interstitial H in amorphous Sn-Zn oxide (Sn:Zn = 1:2)
functional: HISS
remark: a learned potential made the glass; not checked against measurements; leaves out levels buried in the valence band; some of its traps are shallow in r2SCAN, and may ionise in a larger cell
SD of the filled KS defect eigenvalue over sites, q = -1, OH plus trapped electron pair: 0.45 eV

oxygen vacancy in 3:1:2 amorphous In-Mg-Zn oxide (In:Mg:Zn cation ratio)
functional: HSE06 hybrid DFT
remark: a learned potential made the glass; probably too shallow; leaves out levels buried in the valence band; some of its traps are shallow in r2SCAN, and may ionise in a larger cell
scatter (standard deviation) over sites of the occupied Kohn-Sham defect level, q = 0: 0.35 eV

H_i defect in amorphous In-La oxide, cation ratio In:La = 5:1
functional: DD-PBE0
remark: a learned potential made the glass; not checked against measurements; leaves out levels buried in the valence band; some of its traps are shallow in r2SCAN, and may ionise in a larger cell
SD of the filled KS defect eigenvalue over sites, q = -1, OH plus trapped electron pair: 0.33 eV

an O vacancy holding one H in amorphous In-Mg oxide (In:Mg = 5:1)
functional: HISS
remark: a learned potential made the glass; not checked against measurements; only 6 of 12 sites gave a value; leaves out levels buried in the valence band; some of its traps are shallow in r2SCAN, and may ionise in a larger cell
scatter (standard deviation) over sites of the occupied Kohn-Sham defect level, q = -1: 0.46 eV

oxygen vacancy in 3:1:2 amorphous In-Hf-Zn oxide (In:Hf:Zn cation ratio)
functional: HSE06 (relaxed in HSE06)
remark: a learned potential made the glass; probably too shallow; leaves out levels buried in the valence band; some of its traps are shallow in r2SCAN, and may ionise in a larger cell
scatter (standard deviation) over sites of the occupied Kohn-Sham defect level, q = 0: 0.38 eV

oxygen vacancy in amorphous indium–tungsten oxide (In:W atomic ratio 14:1)
functional: HISS
remark: a learned potential made the glass; leaves out levels buried in the valence band; some of its traps are shallow in r2SCAN, and may ionise in a larger cell
scatter (standard deviation) over sites of the occupied Kohn-Sham defect level, q = 0: 0.51 eV